| formula | space group | theory | result |
|---|---|---|---|
| Na₃RhO₄ | I4/mmm | vdW-DF2 | total magnetic moment per atom 0.25 μB/atom |
| Sr₂IrH₅ | I4mm | r2SCAN meta-GGA | formation energy per atom -0.70 eV per atom |